F at the asymmetric 35.4° grain boundary (1 -4 1)/(-11 -4 5) (Σ27) in L12 Al3Sc, lowest arrangement found, 1.88 solute atoms per nm²; LAK + Landauer transport (remark: the same calculation in r2SCAN missed its lab check on pure metals' clean boundaries; the solute changed the boundary's structure); excess specific resistance relative to the clean boundary 0.214 fΩ m²; specific resistance (resistance × area) 2.00 fΩ m²; mean electron reflectivity seen from the (1 -4 1) grain 53.8 %; mean electron reflectivity seen from the (-11 -4 5) grain 52.7 %; G/A (Landauer) 0.2665 ×10¹⁵ S/m²
sinoite (Si2N2O), O antisite on the N site (O_N), charge state -1, C1 symmetry; RPBE at r2SCAN's lattice; shortest O–Si bond length at the defect 1.600 Å